crystal  symmetry  system  method  result
cubic ordered CdTe0.75Se0.25  P-43m  under biaxial strain of -1% in the (111) plane  LDA  calculated band gap 0.22 eV
Fe2PtPd  P4/mmm  spins ferromagnetic  PBE  net magnetic moment μ 1.64 Bohr magnetons per atom
monoclinic Co4B3  C2/c  uniaxial strain ∥ [010]: +3%  PBEsol  net magnetic moment μ 0.12 Bohr magnetons per atom
tetragonal Ba2TaRuO6  P4/mmm  -3% [100] uniaxial strain, lateral dimensions fixed  PBEsol  calculated band gap 0.00 eV